DFT results

C in Fd-3m, Be on C's site next to Be on C's site, charge +1, spin 1/2, about Cs symmetry, nucleus: Be with 3 C at 1.80 to 1.86 Å and 1 Be at 1.84 Å, part of the defect, 1.8 Å from the atom with the most spin by DFT-HSE06 → ⁹Be isotropic hyperfine interaction constant a 7.90 MHz, dipolar hyperfine coupling constant T of ⁹Be (A∥ = a_iso + 2T) -1.96 MHz, beryllium-9 nuclear quadrupole coupling constant (NQCC) 0.31 MHz, ηQ 0.49, Voronoi atomic spin population ρ 0.080 electrons, integrated s spin density inside the atomic PAW sphere -0.005 electrons
wurtzite GaN in P63mc, No. 186, substitutional magnesium on the gallium site next to substitutional beryllium on the gallium site, charge -1, spin 1/2, about C1 symmetry, nucleus: Be with 4 N at 1.79 to 1.83 Å, part of the defect, 1.83 Å from the atom with the most spin by r²SCAN on HSE06 geometries → ⁹Be isotropic hyperfine interaction constant a 4.75 MHz, dipolar hyperfine coupling constant T of ⁹Be (A∥ = a_iso + 2T) -0.73 MHz, beryllium-9 nuclear quadrupole coupling constant (NQCC) 0.36 MHz, Voronoi atomic spin population ρ -0.004 electrons